{"compound": "the reaction chd* → cyclo[CH2CHCHCHCHCH]* + H* on Mo(110) precovered with 2.9 (CH3)3CN per nm²", "system": "1.75 nm² cell, chd: 1,3-cyclohexadiene", "method": "rev-vdW-DF2", "remark": "this method missed its lab check on clean surfaces' barriers; the clean surface's cell may differ in width", "difference in gas-referenced transition-state energy between the covered and clean surfaces (covered − clean) [eV]": 1.34}
{"compound": "bare Co(0001)", "system": "band of the Mo-Cl stretch of Cl bonded to two Co and Mo (one mode per cell) at the reacting site after the step MoCl5 → MoCl4* + Cl*, 0.8 nm² cell", "method": "r2SCAN+rVV10", "remark": "the product may have lower forms", "average length of the bonds undergoing the stretching vibration [Å]": 2.413, "Cartesian harmonic force constant k coupling the two atoms along their bond [eV/Å²]": 6.4, "relative weight of the specified vibration in the band [%]": 63}
{"compound": "hydroxylated monoclinic HfO2(-111), with 2.3 terminal OH and 2.3 bridging OH per nm²", "system": "band of the O-H stretch of weakly hydrogen-bonded OH bonded to Hf (2 modes per cell) at the reacting site after the step Mo(CO)6 → Mo(CO)5* + CO, 1.3 nm² cell", "method": "DFT-PBEsol", "remark": "the product may have lower forms", "average length of the bonds undergoing the stretching vibration [Å]": 0.973}
{"compound": "H3PO4-induced splitting of Si(CH3)2(NH2)-NHSiH3 (SiCN model cluster) at its Si–N bond with H3O⁺ as co-reactant under aqueous conditions", "system": "3 extra explicit H2O, [preassociated etchant] = 1 M, associative mechanism", "method": "r2SCAN-D4/SMD//B3LYP-D4", "remark": "this method missed its lab check", "complexation free energy at 25 °C (reactant complex minus separated reactants) [kJ/mol]": -38.0, "Gibbs free energy of the first intermediate (adduct) relative to the separated reactants at 25 °C [kJ/mol]": -30.5, "Gibbs free energy of the second transition state (H transfer) relative to the separated reactants at 25 °C [kJ/mol]": -26.3, "Gibbs energy ΔG of the 2nd intermediate (addition complex) relative to the infinitely separated reactants at 25 °C [kJ/mol]": -55.7, "ΔG‡ for Si-N bond cleavage via TS3 measured from the separated reactants at 25 °C [kJ/mol]": -48.6, "G(product complex) − G(separated reactants) at 25 °C [kJ/mol]": -83.2}
{"compound": "surface reaction Si2H6* → SiH3SiH2* + H* over PtSi(011), Si-terminated, axes b < a < c, with a preadsorbed Cl density of 6.3 per nm²", "system": "supercell area of 1.58 nm²", "method": "RPBE//rev-vdW-DF2", "E_a,app (from the gas-phase reactant) [eV]": 1.48}
{"compound": "HfH2(CH3O)2 + H2 → HfH3(CH3O) + CH3OH (gas-phase protonolysis)", "method": "ωB97X-D3(BJ)", "ΔS‡(298 K, 1 bar) relative to separated reactants on the singlet surface [J/(mol K)]": -129.2, "zero-point vibrational energy contribution to the enthalpy of activation from separated reactants along the singlet path [kJ/mol]": 11.7}
{"compound": "an extra V atom in amorphous Ni50Ta50", "system": "relaxed from the largest voids, mean over sites", "method": "DFT-r2SCAN", "remark": "this method missed its lab check; a learned potential made the glass; single hops understate the barrier to diffusion", "activation energy of the lowest-barrier elementary jump [eV]": 1.26}
{"compound": "beta-gallium oxide", "space_group": "C2/m", "system": "H–O defect pair (H_i–O_i), total spin moment of 1 μB in the 0 charge state and 0 μB in the -1 charge state, with a metastable structure in the -1 charge state", "method": "DFT-HSE06", "remark": "one charge is never the lowest (negative U)", "generalized coordinate change ΔQ, charge states 0/-1 [amu^½ Å]": 3.98, "largest atomic displacement between the 0 and -1 charge states [Å]": 0.36}
{"compound": "ZnTe (F-43m) with Sb on 3.12% of the Te sites (5.6×10²⁰ cm⁻³)", "system": "periodic array of neutral dopants, at the undoped r2SCAN+rVV10 lattice, no spin-orbit coupling", "method": "LAK on r2SCAN geometries", "remark": "not checked against measurements", "number of delocalised holes introduced per dopant": 1}
{"compound": "the gas-phase reaction CH3CH2NH2 → C2H5 + NH2", "method": "a collision-limit estimate on ωB97M(2)//PBE0-D3(BJ) with Lindemann falloff", "remark": "not checked against measurements", "log10(k_max / s⁻¹) at 300 °C in 100 Pa N2, with k_max an upper bound on the rate constant": -13.8}
{"compound": "Ge at the Mo(110)/TiN(111) coincidence interface with N-terminated TiN", "system": "1 solute per 0.98 nm², 14:13 surface unit cell match, twist angle 0.8°, TiN strain 0.2% and -2.7%", "method": "RPBE", "remark": "the same calculation in r2SCAN missed its lab check; an idealized interface, with no sites tried inside the TiN; the fracture surfaces are metastable", "change in ideal work of separation per segregant atom, Rice-Wang thermodynamic model, segregant on the TiN fracture surface (negative if embrittling) [eV]": -1.50}
{"compound": "otherwise bare β2(2×4)-reconstructed GaAs(001) surface", "system": "reaction AsH2C(CH3)3(g) + CH3* → AsHC(CH3)3* + CH4(g) (exchange with a surface group; the molecule's H atom bonds to the surface group's C atom, and the rest of the molecule stays on the surface) at a surface Ga atom at the trench's edge, As-H at a neighbouring site, 2.55 nm² periodic surface cell", "method": "ωB97M-V//r2SCAN+rVV10", "remark": "not checked against measurements", "adsorption energy before reaction (negative if bound) [eV]": -1.11, "reaction energy after desorption of the gaseous product, relative to the separated reactants [eV]": -0.32, "energy of the adsorbed products relative to the separated reactants, before desorption [eV]": -0.63, "ΔE_des of the gaseous product [eV]": 0.31}
{"compound": "ZrB2", "space_group": "P6/mmm", "system": "Sb migration by the vacancy mechanism, on Zr's site, paired with a vacancy of Zr", "method": "optB86b-vdW on r2SCAN geometries", "remark": "the same calculation in r2SCAN missed its lab check; may not be converged with the cell's size; an upper bound", "activation energy for diffusion with a frozen-in vacancy concentration [eV]": 4.29}
{"compound": "transition state in the aqueous cleavage of the Ge-H bond of GeH(SiH3)2-H (a cluster model of SiGe) by HF with H3O⁺", "system": "3 further explicit waters, etchant at 1 mol/L, its parts already together, direct path with no adduct; at this point: Ge-F forms, Ge-H breaks and 3 H transfers", "method": "B3LYP-D4/C-PCM", "Ge–H(leaving group) distance [Å]": 1.783, "unsigned wavenumber of the imaginary mode [cm-1]": 705, "incipient Ge–F bond length [Å]": 2.210, "angle between the forming bond and the leaving-group bond [°]": 177}
{"compound": "gamma-InSe", "space_group": "R3m", "system": "interstitial Au", "method": "DFT-HSE06", "remark": "a lower state may be missing; a charge may not be stable; this method missed its lab check", "lowest stable charge state q [e]": -1}
{"compound": "Si3H8* → SiH3SiH2* + SiH3* step on MnP-type RhSi(011) (setting b < a < c) with Si termination and 12.6 Si atoms nm⁻² of precoverage", "system": "supercell area of 1.58 nm²", "method": "harmonic transition-state theory on optB88-vdW//rev-vdW-DF2", "remark": "the same calculation in rev-vdW-DF2 missed its lab check on clean surfaces' barriers; the search may have missed a lower arrangement of the layer", "200 °C forward rate constant, log10(k/s⁻¹)": 3.6, "300 °C forward rate constant, log10(k/s⁻¹)": 5.1, "400 °C forward rate constant, log10(k/s⁻¹)": 6.1, "lg(k_rev/s⁻¹) at 300 °C, site-normalised, unit coverages": -3.4, "log10 of the probability of reaction per surface impingement from the gas at 300 °C": -5.6}